First-principles data

compound & space group & case & functional & remark & result \\
\hline
TaW2 & Fmmm, #69 & +2.4% uniaxial deformation along [001], cell otherwise fixed & MACE-MPA-0 (machine-learned potential) & - & E(ε) − E(0) 13.25 meV per atom; uniaxial normal stress (compression negative) 10.20 GPa \\
MnS & P6_3/mmc, #194 & +3.38% [1-100]/[0001] shear strain & GGA-PBEsol & doubtful: it includes the strain energy of another functional's geometry & E(ε) − E(0) 1.276 meV per atom \\
ZnO & - & +1% uniaxial deformation along [0001], cell otherwise fixed & Tersoff (force field) & - & E(ε) − E(0) 0.803 meV per atom; uniaxial normal stress (compression negative) 2.177 GPa \\
BaSrRuO4 & I4mm, #107 & biaxial ε∥ = -1%, (001) plane & PET-MAD-S 1.6 (machine-learned potential) & - & E(ε) − E(0) 2.932 meV per atom; average in-plane stress (σxx + σyy)/2 (tensile > 0) -3.302 GPa \\
InGa3TeSe3 & P3m1 & +3% biaxial strain in the (0001) plane & MACE-MPA-0+D3(BJ) (machine-learned potential) & - & E(ε) − E(0) 11.81 meV per atom; average in-plane stress (σxx + σyy)/2 (tensile > 0) 2.216 GPa \\
ordered In0.5Ga0.5Se & - & isolated sheet, uniaxial ε = +0.8% along the shortest lattice translation & PET-OMAD-S (machine-learned potential) & - & E(ε) − E(0) 0.290 meV per atom; 2D uniaxial stress σ (positive in tension) 0.383 N/m \\
InGa2As3 & P3m1 & -0.8% biaxial strain in the (10-10) plane & GFN1-xTB (tight binding) & - & E(ε) − E(0) 0.991 meV per atom; average in-plane stress (σxx + σyy)/2 (tensile > 0) -0.812 GPa \\
ordered W0.5Mo0.5Se2 & P-6m2, #187 & under biaxial strain of +2.4% in the (0001) plane, other dimensions fixed & DFT-LDA & - & E(ε) − E(0) 16.39 meV per atom; average in-plane stress (σxx + σyy)/2 (tensile > 0) 5.299 GPa \\
ordered In0.25Ga0.75Sb & Pm, #6 & uniaxial strain ε = -3% along [001] & PET-MAD-S 1.6 (machine-learned potential) & - & E(ε) − E(0) 6.701 meV per atom; uniaxial normal stress (compression negative) -2.294 GPa \\
CrI2 & P2_1, #4 & uniaxial strain ε = -2% along [100] & SevenNet-l3i5+D3(BJ) (machine-learned potential) & - & E(ε) − E(0) 1.585 meV per atom; uniaxial normal stress (compression negative) -0.879 GPa \\
In2PAs & P-4m2 & +6.75% shear strain between [001] and [100] & GGA-PBE & - & E(ε) − E(0) 14.46 meV per atom; shear stress σs 2.489 GPa \\
defect chalcopyrite CdAl2Te4 & I-4, #82 & biaxial ε∥ = -1.5%, (001) plane & PET-OMat-S (machine-learned potential) & - & E(ε) − E(0) 1.637 meV per atom; average in-plane stress (σxx + σyy)/2 (tensile > 0) -0.543 GPa \\